DFT results

1. bond-breaking step HCHO* → CH2* + oxygen adatom on ruthenium (0001) with a preadsorbed C2H5 density of 5.9 nm⁻², in-plane cell area 1.02 nm²: RPBE//rev-vdW-DF2 transition-state energy relative to that on the clean surface, both referenced to the gas phase 0.84 eV
2. CH3CH(CH3)OH* → CH3C(CH3)OH* + H*, Ir(111), 2.5 Me-amd nm⁻² precoverage, 1.61 nm² cell, Me-amd: N,N'-dimethylacetamidinate: rev-vdW-DF2 (remark: this method missed its lab check on clean surfaces' barriers; it binds differently on the clean surface; the clean surface's cell may differ in width) transition-state energy relative to that on the clean surface, both referenced to the gas phase 0.29 eV